Ge1 Li1 Nb1 O5 (Pnma)
functional: r2SCAN+rVV10
largest longitudinal-mode acousto-optic figure of merit: 5.57 10⁻¹⁵ s³/kg
highest value of the Brillouin figure n⁷p²/(ρv): 187 10⁻⁹ m² s/kg
pressure derivative of the average refractive index (dn/dP): 3.61 10⁻³ per GPa
max. stress optical coefficient (SOC): 10.23 per TPa

Ga3AlN4 (P63mc)
functional: r²SCAN
crystal density: 5.45 g/cm³
energy relative to competing phases: 2 meV atom⁻¹
cohesive energy (E_coh): 4.80 eV/atom

Cu3 I1 Te3 Ti1 (R3m), temperature: 300
functional: Boltzmann equation in PET-MAD, on a structure that the potential relaxed and DFT didn't
isotropic average of the lattice thermal conductivity κl at 300 K from MLP-based BTE calculations: 3.31 W/m-K
highest principal lattice thermal conductivity at 300 K from the Peierls–Boltzmann equation with a machine-learned force field: 3.80 W/m-K
smallest principal value of the MLIP-based BTE lattice thermal conductivity tensor at 300 K: 3.07 W/m-K
ratio of maximum to minimum directional lattice thermal conductivity at 300 K from the Boltzmann transport equation with a machine learning interatomic potential: 1.24
average lattice thermal conductivity without isotope scattering at 300 K from the Boltzmann transport equation with a machine-learned interatomic potential: 3.35 W/m-K
average phonon broadening relative to mode frequency at 300 K from the BTE with a machine-learning force field: 2.27 %

GaAl4P5 (gallium aluminum phosphide) (Imm2)
functional: HSE
theoretical Eg^dir: 2.30 eV
theoretical fundamental gap including spin–orbit effects: 2.24 eV

K2Pr3CuIn2SeS6 (P3m1)
functional: r2SCAN+rVV10
enthalpy of formation: -1.55 eV/atom

Na2 O5 Si2 (I41)
functional: r²SCAN
enthalpy of formation: -2.69 eV/atom
observed: Na2 O5 Si2 (SOL-A): formation enthalpy = -590.36 kcal/mol (298 K)

HfTaC (hafnium tantalum carbide) (P3m1), (01-12) facet
functional: r²SCAN
E_surf: 2.36 J/m2

CrB-type HfAl, spin-orbit: if heavy
functional: the bands' velocities (r2SCAN, with PBEsol's spin-orbit correction)
r2SCAN plasma energy including any spin-orbit correction: 4.74 eV

MgTe2 (magnesium telluride) (Pnnm), temperature: 300
functional: Boltzmann equation in the hybrid HSE06
average lattice thermal conductivity at 300 K from the Boltzmann transport equation (HSE06): 3.72 W/m-K
lattice contribution to the thermal conductivity at 300 K, minimized over direction (Boltzmann equation, HSE06 hybrid functional): 2.91 W/m-K
max-to-min anisotropy ratio of the phonon thermal conductivity at 300 K from HSE06 BTE calculations: 1.73
avg. phonon linewidth/frequency (300 K, BTE, HSE06): 2.27 %
wave-like tunneling fraction of κL at 300 K from the Boltzmann transport equation with HSE06: 2.08 %

NaSn4As3 (sodium tin arsenide) (R-3m), (01-18) facet
functional: r²SCAN
E_surf: 0.37 J/m2

BaNiC2 (P41), temperature: 300
functional: r2SCAN+rVV10
lattice thermal conductivity along the c axis at 300 K (BTE, r2SCAN): 3.51 W/m-K

intermetallic Pd2PtCdIn2 (Pmc21)
functional: r²SCAN
crystal density: 11.95 g/cm³
energy relative to competing phases: 42 meV atom⁻¹
cohesive energy (E_coh): 3.82 eV/atom
DOS at the Fermi level: 0.34 per eV per atom

AlC2P (I-42d)
functional: TASK
theoretical Eg,dir^TASK − Eg,fund^TASK: 0.00 eV

intermetallic VNiPt2 (Pmmn)
functional: r²SCAN
degree of current spin polarization (negative when minority-spin dominated): 0.00 %
ωp,min over all directions: 2.66 eV
highest Drude plasma frequency along any direction: 4.24 eV
ρλ: 13.8 10⁻¹⁶ Ω m²
ρ × λ (best axis): 9.8 10⁻¹⁶ Ω m²
product of bulk resistivity and mean free path along the least favourable axis: 24.1 10⁻¹⁶ Ω m²

H2 Lu1 O2 Sc1 (P-4m2), (100) facet
functional: r²SCAN
E_surf: 1.01 J/m2

Hf2CoRhSb2 (I-42d), (100) surface, no spin
functional: r²SCAN
E_surf: 1.95 J/m2

Ti2SnO6 (titanium tin oxide) (P-31m)
functional: HSE
theoretical Eg^dir: 4.03 eV
crystal density: 5.37 g/cm³
energy relative to competing phases: 61 meV atom⁻¹

perovskite NaMgH3
functional: DD-RSH-CAM
theoretical energy gap: 6.00 eV

intermetallic LiCu2Zn2Al7 (P4/mmm), spin-orbit: if heavy
functional: r²SCAN
minimum eigenvalue of the electron-phonon resistivity tensor ρe-ph at 300 K: 6.16 μΩ cm
ratio of the resistivity along the least conductive direction to that along the most conductive: 2.58
Ziman resistivity ρe-ph at T = 77 K (r²SCAN plus SOC correction, if any): 1.08 μΩ cm
temperature coefficient of the phonon-limited resistivity at 300 K (r2SCAN, with any spin-orbit correction): 0.378 % per K
electron Drude lifetime τD at T = 300 K from r2SCAN, with spin–orbit correction if any: 10.1 fs
r2SCAN plasma energy including any spin-orbit correction: 7.91 eV

F2 O10 Pb1 Ta3 Te1 Tl1 (P212121)
functional: r²SCAN
κL along a at 300 K (BTE, r2SCAN): 0.65 W/m-K
κph(300 K) parallel to b from the Peierls–Boltzmann equation at the r²SCAN level: 0.69 W/m-K
lattice thermal conductivity along the c axis at 300 K (BTE, r2SCAN): 0.75 W/m-K
MFP below which phonons contribute 50% of κ_lat at 300 K (r²SCAN, BTE): 0.6 nm
average lattice thermal conductivity κL at 300 K without isotope scattering (Boltzmann transport equation, r2SCAN): 0.70 W/m-K
four-phonon scattering rate of heat-carrying phonons normalized to their total rate at 300 K (Boltzmann equation, r2SCAN functional): 14.0 %

intermetallic LiIr2Ga2Sn (P63/mmc)
functional: r²SCAN
atomic volume: 15.7 A^3/atom

GaAl3N4 (gallium aluminum nitride) (P-43m)
functional: r²SCAN
crystal density: 4.03 g/cm³
energy relative to competing phases: 20 meV atom⁻¹
cohesive energy (E_coh): 5.46 eV/atom

Li4PbTe3 (lithium lead telluride) (R-3m)
functional: r2SCAN+rVV10
modulus of rigidity (G): 20 GPa
E: 49 GPa

intermetallic FeCo2Ni3Pt3 (Pmmm), (001) facet
functional: r²SCAN
E_surf: 2.26 J/m2

Mg3Se4 (magnesium selenide) (P-421m)
functional: r2SCAN+rVV10
crystal density: 3.75 g/cm³
energy relative to competing phases: 121 meV atom⁻¹
cohesive energy (E_coh): 3.47 eV/atom

CsLu2TaO6 (C2/m)
functional: r2SCANh, of the electrons alone, at long wavelengths
optical birefringence: 0.275
optical index n: 1.707

NaBiO2 (sodium bismuth oxide) (C2/c), wavelength: 430, thickness: 400, diameter: 20, bias: 0.8, gap: HSE06, bands: semilocal
functional: HSE06, with r2SCAN's spin-orbit correction
theoretical band gap energy Eg of the photodiode material: 2.02 eV

intermetallic Nb3W (Cmme), (110) facet
functional: r²SCAN
E_surf: 2.78 J/m2

La2IrTe (lanthanum iridium telluride) (R-3m), (10-14) facet
functional: r²SCAN
electron work function: 3.27 eV

B1 N1 (P42/mcm)
functional: HSEsol
magnetization M: 0.00 μ_B/atom

Hf3Ir4Al (P4/mmm)
functional: GGA-PBEsol
bulk elastic modulus: 231 GPa

Ag2ZnSnO4 (silver zinc tin oxide) (P2/c)
functional: HSE
theoretical energy gap: 1.67 eV